Simulation summary

crystal	space group	system	theory	remark	band-edge overpotential for oxygen evolution χ(O₂) at pH 7 (HSE06) [eV]
Ag2ZnSiSeS3	Cm	(110) surface	band alignment (HSE06, as a correction to r²SCAN+rVV10)	from the mean of two faces 0.6 eV apart; about 0.7 eV more on a face of like energy	0.84